crystal	symmetry	theory	R at λ = 450 nm [%]	R at λ = 550 nm [%]	R at λ = 633 nm [%]	R at λ = 650 nm [%]
hexagonal MgAuIn	P6̄2m	r²SCAN	70	66	64	64
tetragonal MoPd₂Zn	P4/mmm	r²SCAN	58	57	61	62
tetragonal Y₃Ru₂Pd	P4/mmm	r²SCAN	45	43	53	54
orthorhombic La₂Mg₄RuPd	Amm2	r²SCAN	54	56	57	57